Simulation summary

| crystal | space group | theory | result |
|---|---|---|---|
| In2Nb3TiC2 | P3m1 | r2SCAN meta-GGA | shear modulus 102 GPa; Young's modulus 252 GPa; Poisson ratio (ν) 0.24; D_calc 7.73 g/cm^3; bulk modulus 163 GPa; universal elastic anisotropy (AU) 0.01 |
| BaBi2Ta2O9 | Cmc21 | r2SCAN shifted to the HSE06 gap | n∞ 2.19; high-frequency dielectric constant 4.82; refractive index n (λ = 589 nm) 2.26; long-wavelength birefringence 0.024; optical birefringence at 589 nm 0.028; V-number 27 |
| NaCeIn2I6 | R3 | r2SCAN+U | NV (300 K) 5.4e+19 cm^-3; splitting between the top valence band and the next same-spin band 0.14 eV; energy distance to the opposite-spin VBM 0.00 eV |
| YTlK2O4 | P2/m | r2SCAN meta-GGA | E_f -2.08 eV per atom |